Computed values

Q: What does r2SCAN give for SrMgIn (space group C2/m, monoclinic)?
A: The indium 5s occupation number per atom is 1.5, the centre of gravity of the occupied In 5s states with respect to the Fermi energy is -5.39 eV, the indium 5p occupation number per atom is 3.3 and the centre of gravity of the occupied In 5p states with respect to the Fermi energy is -1.53 eV.

Q: What does r2SCAN+U shifted to the HSE06 gap give for triuranium octoxide (space group Ama2, orthorhombic)?
A: The long-wavelength refractive index is 2.21, the electronic contribution to the dielectric constant is 4.89, the index of refraction n for 589 nm light is 2.30, the optical anisotropy Δn in the long-wavelength limit is 0.080, the optical anisotropy Δn (589 nm) is 0.092 and the ν_d is 16.

Q: What does r2SCAN give for NiPdPt₂ (space group R3m, rhombohedral)?
A: The abs(m_spin) on Ni (SOC) is 1.12 Bohr magnetons, the abs(m_spin) on Pd (SOC) is 0.29 Bohr magnetons, the abs(m_spin) on Pt (SOC) is 0.27 Bohr magnetons and the total spin magnetization with SOC is 1.86 μB per formula unit.

Q: What does r2SCAN give for Ti₅NbAl₂ (space group I4/mmm, tetragonal)?
A: The log-log slope of magnetic moment versus volume is 1.48 and the bulk modulus is 120 GPa.